(10-10)-oriented Rh4TiMg3 surface (space group R-3m), 3.8 Å thick / r²SCAN / surface formation energy 2.01 J/m²
GaTi3C (space group C2/m) / GGA-PBEsol / N(E) within ~0.4 eV of EF 0.773 states/eV per atom
AlB2-type scandium diboride, lutetium incorporated on the scandium sublattice, 1/18 substitution / HSE / substitutional energy 0.75 eV
(001)-oriented Mn2Rb3Br7 surface (space group I4/mmm), 13.6 Å thick / r²SCAN (remark: not the ground state) / largest local magnetic moment (spin contribution) 4.607 μB